Simulation summary

| Crystal | Space group | Method | Remark | Result |
|---|---|---|---|---|
| MnCo7 | P4/mmm | PBEsol | - | volume 10.4 Å³/atom |
| CsRb3AuI2Cl | Pm | AM05 | doubtful: it includes the strain energy of another functional's geometry | energy of mixing from Rb4AuI2Cl and Cs4AuI2Cl in the P2/m structure 1.927 meV/atom |